Calculated properties

With hybrid DFT (HSE06), we obtain for Zr5TaSi4 (P4/m) a density of states within about 0.4 eV of the Fermi level of 0.499 states/eV per atom. Calculations on Hf2 S8 Sn1 V1 (P2/m) with r²SCAN+D3(BJ) yield a formation energy of -1.31 eV per atom. With DFT (PBEsol), we obtain for a neutral F vacancy defect (v(F)) (6-fold site) in F5 Rb4 Tl1 (I4) (simulation box of 40 atoms) a net spin moment of the cell of 1 μB and a largest spin moment on one atom of 0.090 μB. Calculations on Ba2 Bi2 Cd1 (Cmc21) with MACE-MPA-0 (machine-learned potential) (remark: without LO-TO splitting) yield a highest zone-center phonon frequency of 104 cm⁻¹. With HSE12, we obtain for a two-dimensional crystal of Ac1 I1 Pt1 an ionization potential of 5.04 eV. Calculations on Ge substituting for Bi (Ge(Bi)) in Ag4 Bi1 Sb1 (F-43m) (1 of 4 replaced) with r²SCAN+SOC (remark: doubtful: it includes the strain energy of another functional's geometry) yield a substitution energy of 0.22 eV. Calculations on Ba2CrF6 (Cmce) with hybrid DFT (HSE06) yield a volume of 16.0 Å³ per atom. With DFT (r2SCAN), we obtain for InMnVF6 (P312) a largest spin moment on one atom of 4.413 μB. With BLYP, we obtain for W substituting for Sn (W(Sn)) in stannite-type Cu2HgSnTe4 (1 of 4 replaced) (remark: doubtful: the moment doesn't fit the electron count, so bands are partly filled on this k-mesh) a net spin moment of the cell of 0.660 μB and a largest spin moment on one atom of 0.578 μB. With DFT (r2SCAN), we obtain for the (110) surface of Pd2ZnIn (Fm-3m) (8.9 Å film) a surface energy of 1.08 J/m². Calculations on L21 FeCo2Ge with optB88-vdW yield a density of states within about 0.4 eV of the Fermi level of 1.206 states/eV per atom and a largest spin moment on one atom of 2.755 μB. Calculations on Ga3 La2 Pt4 Si1 (P-4m2) with hybrid DFT (HSE06) yield a density of states within about 0.4 eV of the Fermi level of 0.454 states/eV per atom. With DFT (r2SCAN), we obtain for an Ag1 Al2 Si1 Sr1(100) slab (Imm2) (6.3 Å thick film) (remark: doubtful) a density of states within about 0.2 eV of the Fermi level of 0.546 states/eV per atom. With hybrid DFT (HSE06), we obtain for a Ge3 Sn1(10-10) slab (R-3) (9.0 Å thick film) (remark: doubtful) a density of states within about 0.2 eV of the Fermi level of 0.230 states/eV per atom. With r²SCAN+D3(BJ), we obtain for a Cd1 S2 Te1 Zn2(11-20) slab (P3m1) (8.1 Å thick film) an ionization potential of 5.74 eV. With DFT (r2SCAN), we obtain for neutral Mo on the Ni site (Mo(Ni)) in Mo1 Ni4 Pt1 (F-43m) (simulation box of 24 atoms) a density of states within about 0.4 eV of the Fermi level of 0.922 states/eV per atom. Calculations on the (010) surface of CoAsS (Pmn21) (13.6 Å film) with DFT (r2SCAN) yield a mean distance to the nearest neighbour of 2.235 Å, a distance between the film's outermost nuclei of 13.27 Å and a shortest distance between two atoms of 2.111 Å. Calculations on K4ICl3 (Pm-3m) with DFT (PBEsol) yield a hole mass (harmonic mean over directions) of 1.231 m_e, a shear modulus (Hill average) of 8.43 GPa, a Young's modulus (Hill average) of 21.49 GPa, a highest zone-centre vibration of the computed cell of 177.4 cm⁻¹, an energy of mixing from KCl and KI in the Fm-3m structure of 44.85 meV/atom and a Poisson's ratio (Hill average) of 0.274. Calculations on Zr substituting for Sc (site 3 of 3) in YSc3Cu4 (P4/mmm) (1 in 12) with DFT (r2SCAN) yield a lattice constant a of 4.657 Å, a lattice constant c of 6.616 Å, a mean distance from the doped site to its 8 nearest neighbours of 2.752 Å and a change in volume per atom of 0.163 %. Calculations on Nb substituting for Ta (site 4 of 4) in Ta4Cr2C3 (P3m1) (1 in 16) with PET-OMat-S (machine-learned potential) yield a substitution energy of 0.19 eV. With rVV10, we obtain for LaH2I (R-3m) a bulk modulus of 35 GPa. Calculations on Ca1 Mg1 P2 Se1 Te5 (P1) with HSE06+D3 yield an energy of mixing from CaMgP2Se6 and CaMgP2Te6 in the R3 structure of 5.451 meV/atom. Calculations on Cd1 Cu4 Ge2 Te8 Zn1 (C2) with SG4 yield an energy of mixing from Cu2CdGeTe4 and Cu2ZnGeTe4 in the C2 structure of 2.174 meV/atom. With WC, we obtain for B3 Ga1 N3 P1 (P3m1) a mean electron effective mass of 0.48 electron masses.